Computed values

formula, system, method, remark, adiabatic electron affinity (EA_a) [eV]
gaseous TaF3(OtBu), name: (tert-butoxo)trifluorotantalum, ωB97M-V//ωB97X-D3(BJ), not checked against measurements, 1.48
gaseous ScHEt, name: ethylhydridoscandium, ωB97M-V//ωB97X-D3(BJ), not checked against measurements; spin-contaminated, 0.65